## Si(110) with a monolayer of H (one on each outermost Si atom), etch step (*Si)(*SiH)2SiH + HCl(g) → (*Si)(*SiH)SiHCl + *SiH2 (HCl breaking the Si-Si chain bond), in-plane cell area of 1.25 nm²
HSE06-D3(BJ)//r2SCAN+rVV10 with a ωB97M-V cluster correction results
remark: not checked against measurements
adsorption energy before reaction (negative if bound): -0.14 eV
reaction energy (from the separated reactants to the product): 0.00 eV

## OH-terminated α-quartz SiO2(0001) (geminal silanols, 9.7 OH/nm²), etch step (*O)SiF3 + MeOH(g) → *OH + SiF3(OCH3)(g) (MeOH breaking the last Si-O back bond; once the site has reacted with 1 HF), in-plane cell area of 1.44 nm²
rev-vdW-DF2//r2SCAN+rVV10 results
remark: not checked against measurements
adsorption energy before reaction (negative if bound): -0.58 eV
reaction energy (from the separated reactants to the separated products): 0.21 eV
reaction energy (from the separated reactants to the separated products, at the best site found): -0.05 eV
reaction energy (from the separated reactants to the adsorbed products, before desorption): -0.10 eV